Calculated properties

Crystal, System, Functional, Remark, Energy relative to rutile [meV per formula unit]
α-PbO2-type TiO2 with 4 P for Ti and 1 Ti vacancy in 16 formula units, "most stable configuration found, fully relaxed cell", HSE06 on r²SCAN+rVV10 geometries, the same calculation in r2SCAN+rVV10 missed its lab check; the rutile cell can't hold a distortion that may lower it; the α-PbO2-type cell is partly reconstructed; these methods wrongly put other TiO2 phases below rutile; the α-PbO2-type cell's phonons weren't tested, -43.9
anatase polymorph of TiO2 with 4 Mg and 8 Sb incorporated substitutionally at Ti sites for every 12 formula units, "most stable configuration found, fully relaxed cell", DFT-LDA, the same calculation in r2SCAN+rVV10 missed its lab check; these methods wrongly put other TiO2 phases below rutile, 373.3
anatase polymorph of TiO2 with 1 Mg and 2 Sb incorporated substitutionally at Ti sites for every 16 formula units, "most stable configuration found, fully relaxed cell", DFT-LDA, the same calculation in r2SCAN+rVV10 missed its lab check; the rutile cell can't hold a distortion that may lower it; these methods wrongly put other TiO2 phases below rutile, 21.2
anatase TiO2 with 1 Sc for Ti and 1 Cl for O in 16 formula units, "lowest arrangement found, stress-free", r²SCAN+rVV10, this method missed its lab check; the rutile cell can't hold a distortion that may lower it; these methods wrongly put other TiO2 phases below rutile, 29.4